formula	system	method	remark	result
amorphous In-Ga mixed oxide with a molar In-to-Ga ratio of 2:1	O atom (bonded to 3 Ga; 2.60 Å from the defect) at an O vacancy (charge 0; the missing O was bonded to 2 In and 2 Ga; nearest metals Ga at 1.6 Å, Ga at 1.7 Å, In at 2.6 Å, In at 2.8 Å and Ga at 3.4 Å)	HSE06 on r2SCAN geometries	such values missed their lab check; a learned potential made the glass; includes a lasting rearrangement of the glass	oxygen-17 quadrupolar coupling C_Q 5.41 MHz
amorphous Ga-Zn mixed oxide with a molar Ga-to-Zn ratio of 5:1	O atom (bonded to 3 Ga; 2.74 Å from the defect) at an O vacancy (charge +2; the missing O was bonded to 3 Ga; nearest metals Ga at 2.0 Å, Ga at 2.1 Å, Ga at 2.7 Å, Ga at 2.7 Å and Zn at 3.2 Å)	HSE06 on r2SCAN geometries	such values missed their lab check; a learned potential made the glass	oxygen-17 quadrupolar coupling C_Q 4.59 MHz
a-In–Ga–Zn–O with cation ratio In:Ga:Zn = 2:3:1	O atom (bonded to 2 In and 1 Ga at 1.86 to 2.18 Å), defect-free quenched configuration #7	LAK on r2SCAN geometries	such values missed their lab check; a learned potential made the glass	oxygen-17 quadrupolar coupling C_Q 4.71 MHz
amorphous In-Ga mixed oxide with a molar In-to-Ga ratio of 1:5	O atom (bonded to 3 Ga; 2.63 Å from the defect) at an O vacancy with one H 3.2 Å away (charge -1; as H on metal; the missing O was bonded to 3 Ga; the metals nearest to the vacant site are Ga at 1.6 Å, In at 1.8 Å, Ga at 2.1 Å, Ga at 3.1 Å and Ga at 3.4 Å)	HSE06 on r2SCAN geometries	such values missed their lab check; a learned potential made the glass; metals trap two of the electrons, and in HSE06 such forms are almost never as stable as charge +1	oxygen-17 quadrupolar coupling C_Q 6.04 MHz
a-In–Ga–Zn–O with cation ratio In:Ga:Zn = 5:1:6	O atom (bonded to 2 In and 2 Zn; 3.71 Å from the defect) at an O vacancy (charge 0; the missing O was bonded to 2 In and 1 Ga; nearest metals In at 1.6 Å, Ga at 1.7 Å, In at 2.4 Å, Zn at 3.3 Å and In at 3.6 Å)	LAK on r2SCAN geometries	such values missed their lab check; a learned potential made the glass; it may ionize in a larger cell	oxygen-17 quadrupolar coupling C_Q 4.34 MHz
amorphous Ga-Zn oxide (Ga:Zn = 1:1)	O atom (bonded to 2 Ga and 1 Zn; 3.20 Å from the defect) at an O vacancy (charge 0; the missing O was bonded to 1 Ga and 3 Zn; nearest metals Zn at 1.6 Å, Zn at 1.6 Å, Zn at 1.9 Å, Ga at 2.2 Å and Ga at 3.2 Å)	LAK on r2SCAN geometries	such values missed their lab check; a learned potential made the glass	oxygen-17 quadrupolar coupling C_Q 5.16 MHz
amorphous In-Ga mixed oxide with a molar In-to-Ga ratio of 3:1	O atom (bonded to 3 In and 1 Ga; 2.90 Å from the defect) at an O vacancy holding one H (charge +1; as H on metal; the missing O was bonded to 2 In and 2 Ga; nearest metals Ga at 1.9 Å, In at 2.3 Å, Ga at 2.4 Å, In at 2.5 Å and Ga at 3.4 Å)	DFT (r2SCAN)	such values missed their lab check; a learned potential made the glass; the structure isn't a minimum in HSE06; includes a lasting rearrangement of the glass	oxygen-17 quadrupolar coupling C_Q 3.11 MHz; EFG tensor asymmetry 0.67
amorphous In-Ga-Zn oxide (In:Ga:Zn = 10:1:1)	O atom (bonded to 4 In at 2.10 to 2.37 Å), defect-free, quenched sample 7	r2SCAN with semicore states	such values missed their lab check; a learned potential made the glass	oxygen-17 quadrupolar coupling C_Q 2.00 MHz
amorphous Ga-Zn mixed oxide with a molar Ga-to-Zn ratio of 1:2	O atom (bonded to 1 Ga and 2 Zn; to 1 Ga and 3 Zn without the defect; 1.98 Å from the defect) at interstitial H (charge -1; as a hydroxyl; nearest metals Zn at 2.5 Å, Ga at 2.5 Å, Zn at 2.6 Å, Zn at 2.7 Å and Zn at 3.0 Å)	LAK on r2SCAN geometries	such values missed their lab check; a learned potential made the glass; metals trap two of the electrons, and in HSE06 such forms are almost never as stable as charge +1; includes a lasting rearrangement of the glass	oxygen-17 quadrupolar coupling C_Q 4.24 MHz
amorphous In-Zn mixed oxide with a molar In-to-Zn ratio of 5:1	O atom (bonded to 3 In; 3.30 Å from the defect) at an O vacancy holding one H (charge -1; as H on metal; the missing O was bonded to 3 In; nearest metals In at 1.7 Å, In at 1.9 Å, In at 2.3 Å, Zn at 3.0 Å and In at 3.8 Å)	LAK on r2SCAN geometries	such values missed their lab check; a learned potential made the glass; it may ionize in a larger cell; metals trap two of the electrons, and in HSE06 such forms are almost never as stable as charge +1; the sign means little, as η is near 1	oxygen-17 quadrupolar coupling C_Q -4.32 MHz
a-In–Ga–Zn–O with cation ratio In:Ga:Zn = 1:3:6	O atom (bonded to 1 In, 2 Ga and 1 Zn at 1.84 to 2.40 Å), defect-free quenched configuration #8	LAK on r2SCAN geometries	such values missed their lab check; a learned potential made the glass; the sign means little, as η is near 1	oxygen-17 quadrupolar coupling C_Q -3.76 MHz
amorphous In-Ga mixed oxide with a molar In-to-Ga ratio of 1:2	O atom (bonded to 1 In and 2 Ga; 3.45 Å from the defect) at interstitial H (charge -1; as H on metal; nearest metals Ga at 1.7 Å, In at 1.9 Å, Ga at 3.0 Å, Ga at 3.3 Å and In at 3.3 Å)	DFT (r2SCAN)	such values missed their lab check; a learned potential made the glass; usually not the lowest form at this charge	oxygen-17 quadrupolar coupling C_Q 4.01 MHz; EFG tensor asymmetry 0.42
a-In–Ga–Zn–O with cation ratio In:Ga:Zn = 1:2:1	O atom (bonded to 3 In; 3.12 Å from the defect) at an O vacancy holding two H (charge 0; as two H on metals; the missing O was bonded to 2 In, 1 Ga and 1 Zn; nearest metals Zn at 2.1 Å, In at 2.2 Å, Ga at 2.3 Å, In at 2.4 Å and In at 3.3 Å)	HSE06 on r2SCAN geometries	such values missed their lab check; a learned potential made the glass	oxygen-17 quadrupolar coupling C_Q 4.93 MHz
amorphous In-Zn mixed oxide with a molar In-to-Zn ratio of 1:5	O atom (bonded to 1 In and 3 Zn; 3.55 Å from the defect) at interstitial H (charge -1; as H on metal; nearest metals Zn at 1.7 Å, In at 1.9 Å, In at 2.8 Å, Zn at 2.8 Å and Zn at 2.9 Å)	DFT (r2SCAN)	such values missed their lab check; a learned potential made the glass; usually not the lowest form at this charge	oxygen-17 quadrupolar coupling C_Q 1.03 MHz; EFG tensor asymmetry 0.27
a-In–Ga–Zn–O with cation ratio In:Ga:Zn = 2:1:2	O atom (bonded to 2 In, 1 Ga and 1 Zn at 1.91 to 2.30 Å), defect-free quenched configuration #7	r2SCAN with semicore states	such values missed their lab check; a learned potential made the glass	oxygen-17 quadrupolar coupling C_Q 2.82 MHz
amorphous In-Zn mixed oxide with a molar In-to-Zn ratio of 1:1	O atom (bonded to 2 In and 2 Zn; 2.92 Å from the defect) at an O vacancy (charge 0; the missing O was bonded to 3 In and 1 Zn; nearest metals Zn at 1.6 Å, In at 2.0 Å, In at 2.0 Å, In at 2.9 Å and In at 3.1 Å)	DFT (r2SCAN)	such values missed their lab check; a learned potential made the glass	oxygen-17 quadrupolar coupling C_Q 5.38 MHz; EFG tensor asymmetry 0.50
amorphous In-Zn mixed oxide with a molar In-to-Zn ratio of 1:3	O atom (bonded to 1 In and 3 Zn; 3.48 Å from the defect) at an O vacancy with one H 3.0 Å away (charge -1; as H on metal; the missing O was bonded to 1 In and 3 Zn; the metals nearest to the vacant site are Zn at 1.4 Å, Zn at 1.5 Å, In at 2.1 Å, Zn at 2.5 Å and Zn at 3.2 Å)	HSE06 on r2SCAN geometries	such values missed their lab check; a learned potential made the glass; it may ionize in a larger cell; metals trap two of the electrons, and in HSE06 such forms are almost never as stable as charge +1	oxygen-17 quadrupolar coupling C_Q -2.54 MHz
amorphous In-Ga-Zn oxide (In:Ga:Zn = 4:1:1)	O atom (bonded to 3 In and 1 Zn at 2.05 to 2.25 Å), defect-free, quenched sample 6	r2SCAN with semicore states	such values missed their lab check; a learned potential made the glass	oxygen-17 quadrupolar coupling C_Q 3.08 MHz
a-In–Ga–Zn–O with cation ratio In:Ga:Zn = 3:2:1	O atom (bonded to 1 In and 2 Ga; 3.27 Å from the defect) at an O vacancy holding one H (charge -1; as H on metal; the missing O was bonded to 4 In; nearest metals In at 1.9 Å, In at 2.1 Å, In at 2.4 Å, In at 2.9 Å and Ga at 3.5 Å)	HSE06 on r2SCAN geometries	such values missed their lab check; a learned potential made the glass; it may ionize in a larger cell; metals trap two of the electrons, and in HSE06 such forms are almost never as stable as charge +1	oxygen-17 quadrupolar coupling C_Q 3.87 MHz
a-In–Ga–Zn–O with cation ratio In:Ga:Zn = 4:2:3	O atom (bonded to 3 In and 1 Zn; 2.51 Å from the defect) at an O vacancy holding two H (charge 0; as two H on metals; the missing O was bonded to 1 In, 1 Ga and 2 Zn; nearest metals Ga at 1.6 Å, Zn at 1.9 Å, In at 2.5 Å, Zn at 2.7 Å and Zn at 3.4 Å)	DFT (r2SCAN)	such values missed their lab check; a learned potential made the glass	oxygen-17 quadrupolar coupling C_Q 3.88 MHz; EFG tensor asymmetry 0.64
In2O3 with an amorphous structure	O atom (bonded to 3 In; to 4 In without the defect; 2.52 Å from the defect) at an O vacancy (charge +2; the missing O was bonded to 3 In; nearest metals In at 2.1 Å, In at 2.2 Å, In at 2.5 Å, In at 3.4 Å and In at 3.8 Å)	HSE06 on r2SCAN geometries	such values missed their lab check; a learned potential made the glass	oxygen-17 quadrupolar coupling C_Q 4.57 MHz
amorphous In-Ga mixed oxide with a molar In-to-Ga ratio of 1:1	O atom (bonded to 1 In and 3 Ga; 2.56 Å from the defect) at an O vacancy holding one H (charge -1; as H on metal; the missing O was bonded to 1 In and 2 Ga; nearest metals Ga at 1.6 Å, Ga at 1.6 Å, In at 2.3 Å, In at 3.4 Å and Ga at 3.6 Å)	LAK on r2SCAN geometries	such values missed their lab check; a learned potential made the glass; metals trap two of the electrons, and in HSE06 such forms are almost never as stable as charge +1; the sign means little, as η is near 1	oxygen-17 quadrupolar coupling C_Q -2.90 MHz
a-In–Ga–Zn–O with cation ratio In:Ga:Zn = 2:1:3	O atom (of a hydroxyl; neighbours Ga at 2.02 Å (which has 6 O), Zn at 2.08 Å (4 O); H at 0.987 Å; 0.99 Å from the defect) at interstitial H (charge +1; as a hydroxyl; nearest metals Zn at 2.3 Å, Ga at 2.5 Å, Ga at 2.6 Å, In at 2.6 Å and In at 2.9 Å)	DFT (r2SCAN)	such values missed their lab check; a learned potential made the glass	oxygen-17 quadrupolar coupling C_Q -4.87 MHz; EFG tensor asymmetry 0.52
Ga2O3 with an amorphous structure	O atom (bonded to 3 Ga at 1.89 to 2.14 Å), defect-free quenched configuration #5	LAK on r2SCAN geometries	such values missed their lab check; a learned potential made the glass	oxygen-17 quadrupolar coupling C_Q 4.70 MHz